Calculated properties

With r2SCAN+rVV10, we obtain for BaMnSi (P4/nmm) a ρλ along the worst axis of 825 ×10⁻¹⁶ Ω m².
Calculations on Hf3Ru (Immm) with r²SCAN yield a ρλ along the worst axis of 17.3 ×10⁻¹⁶ Ω m².
Calculations on K3LaTh2Te6 (C2/m) with r2SCAN+rVV10 yield a ρλ along the worst axis of 111 ×10⁻¹⁶ Ω m².
Calculations on MgHf (Pmmn) with r²SCAN yield a ρλ along the worst axis of 67.2 ×10⁻¹⁶ Ω m².